DFT results

InAlO3 (space group No. 155)
functional: GGA-PBE
c44: 75.58 GPa
ν_H: 0.304
polycrystalline P-wave velocity: 7.201 km s⁻¹
isotropic aggregate V_S: 3.823 km s⁻¹
θ_D from elastic constants: 573.5 K

Li2MnCoAs2 (space group No. 115)
functional: PET-OMat-S (machine-learned potential)
c44: 25.68 GPa
ν_H: 0.263
polycrystalline P-wave velocity: 4.525 km s⁻¹
isotropic aggregate V_S: 2.564 km s⁻¹
θ_D from elastic constants: 346.0 K

In4AlSb5 (space group R3m)
functional: GGA-PBEsol
c44: 19.32 GPa

AlVC2 (space group No. 160)
functional: PET-MAD-S 1.6+D3(BJ) (machine-learned potential)
c44: 57.11 GPa
ν_H: 0.329
polycrystalline P-wave velocity: 8.504 km s⁻¹
isotropic aggregate V_S: 4.290 km s⁻¹
θ_D from elastic constants: 631.9 K

Co2Ni2Cu (space group No. 166)
functional: MACE-MPA-0 (machine-learned potential)
c44: 77.46 GPa
ν_H: 0.298
polycrystalline P-wave velocity: 6.007 km s⁻¹
isotropic aggregate V_S: 3.222 km s⁻¹
θ_D from elastic constants: 480.1 K

MgZnSnGeO6 (space group No. 146)
functional: MACE-MPA-0 (machine-learned potential)
c44: 51.62 GPa
maximum zone-centre vibrational frequency of the computational cell: 616.9 cm^-1
energy relative to the composition-weighted average of MgZnGe2O6 and MgZnSn2O6 in their R3 forms: 19.32 meV per atom
ν_H: 0.306
polycrystalline P-wave velocity: 6.571 km s⁻¹
isotropic aggregate V_S: 3.473 km s⁻¹

Hf2Ta2NbC5 (space group No. 166)
functional: PET-OMAD-S (machine-learned potential)
c44: 206.4 GPa
ν_H: 0.240

HfZnGa (space group No. 189)
functional: PET-OMat-S (machine-learned potential)
c44: 68.88 GPa
maximum zone-centre vibrational frequency of the computational cell: 211.7 cm^-1
ν_H: 0.288
polycrystalline P-wave velocity: 4.171 km s⁻¹
isotropic aggregate V_S: 2.277 km s⁻¹
θ_D from elastic constants: 293.0 K

InAl3C3 (space group No. 187)
functional: MACE-MPA-0 (machine-learned potential)
c44: 21.00 GPa
ν_H: 0.355

IrCuAl2 (space group P63mc)
functional: PET-OMat-S (machine-learned potential)
c44: 33.19 GPa

GaBAsSb (space group No. 160)
functional: PET-MAD-S 1.6 (machine-learned potential)
c44: 50.27 GPa
ν_H: 0.210
empirically predicted hardness H_V: 8.796 GPa
polycrystalline P-wave velocity: 5.295 km s⁻¹
isotropic aggregate V_S: 3.209 km s⁻¹
θ_D from elastic constants: 386.8 K

Al5InP5As (space group No. 146)
functional: PET-OMAD-S (machine-learned potential)
c44: 32.17 GPa
maximum zone-centre vibrational frequency of the computational cell: 431.3 cm^-1
energy relative to the composition-weighted average of In6P5As and Al6P5As in their R3 forms: 4.709 meV per atom
ν_H: 0.290
empirically predicted hardness H_V: 5.706 GPa
polycrystalline P-wave velocity: 6.442 km s⁻¹

Be2Co4GaGe (space group No. 166)
functional: PET-OMat-S (machine-learned potential)
c44: 88.89 GPa

BaSr2ZrTi2O9 (space group No. 164)
functional: rigid-ion Morse (force field)
c44: 85.37 GPa
maximum zone-centre vibrational frequency of the computational cell: 880.1 cm^-1
ν_H: 0.272
polycrystalline P-wave velocity: 7.275 km s⁻¹
isotropic aggregate V_S: 4.073 km s⁻¹
θ_D from elastic constants: 573.8 K

BiSbI6 (space group No. 146)
functional: PET-OMat-S+D3(BJ) (machine-learned potential)
c44: 5.82 GPa
ν_H: 0.239

PdNi4 (space group R-3m)
functional: MACE-MPA-0 (machine-learned potential)
c44: 79.62 GPa
ν_H: 0.311
polycrystalline P-wave velocity: 5.815 km s⁻¹
isotropic aggregate V_S: 3.044 km s⁻¹
θ_D from elastic constants: 443.0 K